HfO8TiZr2 (I-42m, tetragonal), V_{Zr}^{×}, 24-atom supercell / DFT (PBEsol) (remark: doubtful) / net spin magnetic moment per cell 2 μ_B / largest local magnetic moment (spin contribution) 0.584 μ_B
ClFPb (P6_3/mmc, hexagonal), O_{F}, x_O = 12.5% / DFT-LDA / net spin magnetic moment per cell 1 μ_B / largest local magnetic moment (spin contribution) 0.854 μ_B
AlGaNP (P3m1, trigonal), P_{i}^{×}, biaxial ε∥ = +0.8% on (0001), 32 atoms/cell / DFT (PBE) (remark: doubtful: the moment doesn't fit the electron count, so bands are partly filled on this k-mesh) / net spin magnetic moment per cell 0.859 μ_B / largest local magnetic moment (spin contribution) 0.072 μ_B
Ba3O7Ti2 (Fmm2, orthorhombic), N_{O} (site 3 of 3), site fraction 1/14 / r2SCAN meta-GGA / net spin magnetic moment per cell 1 μ_B
NNa3O3 (I4cm, tetragonal), F_{O} (2-fold site), x_F = 8.33% / DFT-LDA / net spin magnetic moment per cell 1 μ_B / largest local magnetic moment (spin contribution) 0.278 μ_B
AlSb (F-43m, cubic), V_{Al}^{×}, 32-atom supercell / HSE06 hybrid DFT (remark: doubtful) / net spin magnetic moment per cell 3 μ_B
Sb4S3Te3, Br substituting for Te (site 1 of 3) in a sheet, 1 in 6 / r²SCAN+D4 (remark: doubtful) / net spin magnetic moment per cell 0.333 μ_B / largest local magnetic moment (spin contribution) 0.026 μ_B
AlInO3 (R32, rhombohedral), Zn_{In}, site fraction 1/8 / DFT (PBEsol) (remark: doubtful) / net spin magnetic moment per cell 0.427 μ_B / largest local magnetic moment (spin contribution) 0.039 μ_B
MgSe8Y4Zn (I-4m2, tetragonal), As_{Se} (next to 1 Mg and 3 Y), site fraction 1/16 / DFT (PBE) (remark: doubtful) / net spin magnetic moment per cell 0.224 μ_B / largest local magnetic moment (spin contribution) 0.061 μ_B
ordered MoSe1.5Te0.5 (P-3m1, trigonal), Br_{Te}, site fraction 1/6 / PBE+D3(BJ) (remark: doubtful) / net spin magnetic moment per cell 0.249 μ_B / largest local magnetic moment (spin contribution) 0.058 μ_B
AsGa5P3Sb (Cm, monoclinic), V_{P}^{×} (site 2 of 3), 30-atom supercell / DFT-LDA (remark: doubtful) / net spin magnetic moment per cell 0.000 μ_B / largest local magnetic moment (spin contribution) 0.000 μ_B
Hf5VC2N4 (Cm), Ta substituting for Hf (site 3 of 5), 1 in 15 / HSE06 hybrid DFT / net spin magnetic moment per cell 3.833 μ_B / largest local magnetic moment (spin contribution) 1.663 μ_B
rocksalt ClRb, V_{Cl}^{×}, 32-atom supercell / DFT (PBEsol) (remark: doubtful) / net spin magnetic moment per cell 1.003 μ_B
La2Si3O9 (P63/m), Al substituting for Si, 1 in 6 / DFT-LDA (remark: doubtful) / net spin magnetic moment per cell 0.482 μ_B / largest local magnetic moment (spin contribution) 0.079 μ_B
cubic O3SrTi (Pm-3m, cubic), In_{Ti}, x_In = 25% / DFT (PBEsol) (remark: doubtful) / net spin magnetic moment per cell 0.218 μ_B / largest local magnetic moment (spin contribution) 0.019 μ_B
YLuCl6 (P-6), neutral Y interstitial, 24-atom cell / DFT (PBEsol) (remark: doubtful: it relaxed to a cell whose proportions differ from the given one's by over 8%) / net spin magnetic moment per cell 1.519 μ_B / largest local magnetic moment (spin contribution) 0.595 μ_B
MoSeTe, Mo_{Se}^{×} in a sheet, 36-atom supercell / DFT (PBEsol) / net spin magnetic moment per cell 2 μ_B
TiSn3O8 (Cmmm), neutral Sn vacancy (site 1 of 2), 24-atom cell / DFT (PBE) (remark: doubtful) / net spin magnetic moment per cell 4 μ_B / largest local magnetic moment (spin contribution) 0.968 μ_B
Na3O3Sb (I-43m, cubic), V_{Na}^{×}, 28-atom supercell / DFT (PBEsol) / net spin magnetic moment per cell 0.992 μ_B / largest local magnetic moment (spin contribution) 0.072 μ_B
tetragonal O2Zr, V_{Zr}^{×}, 24-atom supercell / DFT-LDA / net spin magnetic moment per cell 4 μ_B / largest local magnetic moment (spin contribution) 0.767 μ_B
PtS6Sn2 (P-3m1, trigonal), As_{S} (site 1 of 3), site fraction 1/24 / DFT-LDA (remark: doubtful: the moment doesn't fit the electron count, so bands are partly filled on this k-mesh) / net spin magnetic moment per cell 0.626 μ_B / largest local magnetic moment (spin contribution) 0.081 μ_B
AsIn3P2 (Cm, monoclinic), V_{In}^{×} (next to 2 As and 2 P), 30-atom supercell / DFT (PBE) (remark: doubtful: the moment doesn't fit the electron count, so bands are partly filled on this k-mesh) / net spin magnetic moment per cell 1.245 μ_B / largest local magnetic moment (spin contribution) 0.151 μ_B
F2Pb (Immm, orthorhombic), Bi_{Pb}, biaxial ε∥ = +1.6% on (110), doping level 1/8 / DFT (PBE) (remark: doubtful) / net spin magnetic moment per cell 0.269 μ_B / largest local magnetic moment (spin contribution) 0.033 μ_B
Al3As4In2Sb (Cm, monoclinic), Te_{As} (site 4 of 4), site fraction 1/12 / vdW-DF-cx (remark: doubtful) / net spin magnetic moment per cell 0.086 μ_B / largest local magnetic moment (spin contribution) 0.013 μ_B
Al3As2BP2 (P3m1, trigonal), Al_{As}^{×} (next to 1 Al and 3 B), 32-atom supercell / DFT (PBEsol) (remark: doubtful: the moment doesn't fit the electron count, so bands are partly filled on this k-mesh) / net spin magnetic moment per cell 1.556 μ_B / largest local magnetic moment (spin contribution) 0.103 μ_B
HfO8Ti2V (Pm, monoclinic), Hf_{Ti}^{×} (site 2 of 2), 24-atom supercell / r²SCAN+D3(BJ) / net spin magnetic moment per cell 2 μ_B / largest local magnetic moment (spin contribution) 0.794 μ_B
AlCl3, Ge_{Al} in a sheet, x_Ge = 12.5% / DFT (PBE) / net spin magnetic moment per cell 1 μ_B / largest local magnetic moment (spin contribution) 0.240 μ_B
CrMn2O4 (C2/c, monoclinic), Cl_{O} (next to 2 Cr and 2 Mn), site fraction 1/16 / DFT (PBEsol) / net spin magnetic moment per cell 9 μ_B / largest local magnetic moment (spin contribution) 4.183 μ_B
CuAu-ordered GaP0.5As0.5 (P-4m2, tetragonal), P_{i}^{×}, 32-atom supercell / DFT-LDA / net spin magnetic moment per cell 0.926 μ_B / largest local magnetic moment (spin contribution) 0.101 μ_B
LiNbO3-type MnO3Ti, Ag_{Mn}, site fraction 1/8 / rev-vdW-DF2 / net spin magnetic moment per cell 4 μ_B / largest local magnetic moment (spin contribution) 4.151 μ_B
CdZn5STe5 (P3m1), Cu substituting for Cd, 1 in 4 / r2SCAN meta-GGA (remark: doubtful: the moment doesn't fit the electron count, so bands are partly filled on this k-mesh) / net spin magnetic moment per cell 0.556 μ_B / largest local magnetic moment (spin contribution) 0.111 μ_B
Mg2O3Zn (P-3m1, trigonal), Cu_{Zn}, site fraction 1/6 / r²SCAN+D3(BJ)-ATM / net spin magnetic moment per cell 1 μ_B / largest local magnetic moment (spin contribution) 0.676 μ_B